{"compound": "stishovite (SiO2)", "space_group": "P4_2/mnm", "system": "(0 0 1) surface, 8.0-Å-thick slab", "method": "PBE+D3(BJ)", "valence band maximum below the vacuum level [eV]": 6.68, "observed": "SiO2 (amorphous): ionisation energy 9.4 eV"}
{"compound": "tetragonal LaVO4 (1 1 0)", "space_group": "I4_1/amd", "system": "5.3-Å-thick slab", "method": "DFT-PBEsol", "valence band maximum below the vacuum level [eV]": 7.20}